Simulation summary

formula & symmetry & case & theory & remark & result \\
\hline
amorphous oxide with a metal composition of In:Ga:Zn = 10:1:1 & - & O atom (bonded to 3 In; to 4 In without the defect; 1.89 Å from the defect) at interstitial H (charge +1; as a hydroxyl; nearest metals In at 2.8 Å, In at 2.9 Å, In at 2.9 Å, In at 3.0 Å and In at 3.0 Å) & r2SCAN & such values missed their lab check; a learned potential made the glass; includes a lasting rearrangement of the glass & quadrupole coupling C_Q of ¹⁷O 4.45 MHz; field-gradient asymmetry η 0.62 \\
B at the Σ19 symmetric tilt grain boundary of bcc W with boundary plane (116) and tilt axis [1-10] & - & substituting for W 0.9 Å from the boundary plane, one solute atom per 0.62 nm² & r2SCAN & this method missed its lab check & segregation energy from an interstitial site in bulk W (negative if bound) -2.80 eV \\
gas-phase dissociative electron attachment e⁻ + MgCp(SiH3) → MgCp + SiH3⁻ & - & - & CCSD(T)//ωB97X-D3(BJ) & not checked against measurements & thermochemical threshold energy at 0 K 1.27 eV \\
elementary step Al(C2H5)I* → AlI* + C2H5* over Al/Cu-terminated CuAl2(101) (θ phase) & - & - & r2SCAN+rVV10//rev-vdW-DF2 & the same calculation in rev-vdW-DF2 missed its lab check & activation barrier from the adsorbed reactant 0.80 eV \\
antiferrodistortive SrTiO3 & - & substitutional Ag on the Ti site, charge -1, spin 1, about C1 symmetry, nucleus: Ag with 6 O at 2.07 to 2.09 Å, part of the defect and with the most spin & DD-PBE0 on HSE06 geometries & transition-metal guests' couplings missed their lab check; some of the distortion may be the host's own; the orbital term is left out, and may be large & axial ¹⁰⁷Ag hyperfine coupling b (A∥ = a + 2b) 0.29 MHz \\
amorphous InGaZnO4 of low density (5.24 g/cm³) & - & O atom (of a hydroxyl; neighbours Zn at 1.96 Å (which has 4 O), In at 2.13 Å (5 O); H at 0.966 Å; 0.97 Å from the defect) at interstitial H (charge +1; as a hydroxyl; nearest metals Zn at 2.5 Å, In at 2.7 Å, Ga at 3.2 Å, Ga at 3.4 Å and Zn at 3.5 Å) & LAK with a full core hole on r2SCAN geometries & such values missed their lab check; a learned potential made the glass & shift of the onset of the O K-edge absorption (relative to the same atom without the defect) 2.16 eV; shift of the centroid of the O K-edge absorption (relative to the same atom without the defect) 0.87 eV \\
loss of one H atom from adsorbed H2O to the Rh(211) surface, leaving OH* and H*, at a chlorine precoverage of 5.6 atoms per nm² & - & 1.07 nm² cell & optB88-vdW//rev-vdW-DF2 & the same calculation in rev-vdW-DF2 missed its lab check on clean surfaces' barriers & activation barrier from the adsorbed reactant 1.15 eV; reverse activation barrier from the separately adsorbed products 0.69 eV; energy of the transition state relative to the gas-phase reactant 0.40 eV; energy of the transition state less that on the clean surface, both relative to the gas 0.36 eV \\
MgZnO2 & Pmc21 & Pt on Mg's site, an ordered alloy & r2SCAN & - & Bader charge of the Pt atom (defect charge +3) 1.61 e; Bader charge of the Pt atom (defect charge +2) 1.40 e; Bader charge of the Pt atom (defect charge -1) 0.19 e; Bader charge of the Pt atom (defect charge -2) -0.27 e \\